First-principles data

Ti4Ir2Pt3 in C2/m | r2SCAN | E_f: -0.92 eV/atom
VS3 in P2_1/m | HSE06 | computed smallest direct band-gap energy Eg,dir: 1.85 eV
Ti2Co3Pt3 in Pmmm | r2SCAN | mean interband ε″ (800–2500 nm): 22
Zr12Zn3In in P4/mmm | r2SCAN | mean atoms-in-molecules (AIM) basin volume for Zr: 19.8 Å3 | mean atoms-in-molecules (AIM) basin volume for Zn: 23.1 Å3 | mean atoms-in-molecules (AIM) basin volume for In: 28.1 Å3
Ag15Nb2V3S20 in P-42m | r2SCAN+rVV10 | mean atoms-in-molecules (AIM) basin volume for Ag: 22.6 Å3 | mean atoms-in-molecules (AIM) basin volume for Nb: 13.4 Å3 | mean atoms-in-molecules (AIM) basin volume for V: 9.7 Å3 | mean atoms-in-molecules (AIM) basin volume for S: 30.2 Å3
CsCuBrF2 in Cmcm | r2SCAN+U | electron occupation of the 5p subshell per cesium atom: 6.0 | band center ε_5p − E_VBM of occupied Cs states: -6.05 eV | electron occupation of the 3d subshell per copper atom: 9.2 | band center ε_3d − E_VBM of occupied Cu states: -3.71 eV | electron occupation of the 4p subshell per bromine atom: 5.6 | band center ε_4p − E_VBM of occupied Br states: -1.31 eV
Ag(PF6)2 in P-1 | r2SCAN+rVV10 | elastic tensor component C11: 29.2 GPa | elastic tensor component C12: 12.3 GPa | elastic tensor component C13: 17.2 GPa | elastic tensor component C22: 59.4 GPa | elastic tensor component C23: 16.2 GPa | elastic tensor component C33: 39.3 GPa
Fe3Zn2 in P-1 | r2SCAN | plasma energy ħω_p: 5.68 eV | RMS Fermi velocity: 6.05 ×10⁵ m/s | electrical resistivity times electron MFP: 11.9 ×10⁻¹⁶ Ω m² | minimum plasma frequency: 5.44 eV | largest principal plasma frequency: 5.86 eV | product of resistivity and electron mean free path along the most favourable axis: 11.1 ×10⁻¹⁶ Ω m²
Cs12NbIn6As9 in P-1 | r2SCAN+rVV10 | electric field gradient (EFG) Vzz at niobium nuclei: -2.35 ×10²¹ V/m² | asymmetry parameter of the electric field gradient at Nb: 0.38 | Nb quadrupolar coupling constant CQ (absolute value): 18.2 MHz | highest-frequency Nb NQR line: 3.00 MHz
CmB3O6 in C2/c | r2SCAN | electron occupation of the 2p subshell per oxygen atom: 4.9 | band center ε_2p − E_VBM of occupied O states: -3.67 eV
Rb4Mg3SnCl12 in Im-3m | r2SCAN+rVV10 | energy spacing of the two uppermost valence bands: 1.13 eV
AuIBr in P-1 | r2SCAN+rVV10 | cell volume per atom: 31.4 Å³/atom
CaFe2(SeO3)4 in P1 | r2SCAN+U | maximum spin moment within an atomic sphere: 4.00 μ_B
Ti2InN in R-3m | r2SCAN | nearest-neighbour Ti–N distance: 2.09 Å | nearest-neighbour Ti–In distance: 2.98 Å
cerium oxychloride (CeOCl) in P4/nmm | r2SCAN+U | elastic tensor component C11: 144 GPa | elastic tensor component C12: 52.5 GPa | elastic tensor component C13: 55.5 GPa | elastic tensor component C33: 93.2 GPa | elastic tensor component C44: 34.0 GPa | elastic tensor component C66: 60.4 GPa
Ni4CuZn2 in Immm | r2SCAN | dNN(Ni–Ni): 2.38 Å | nearest-neighbour Ni–Cu distance: 2.40 Å | dNN(Zn–Zn): 2.49 Å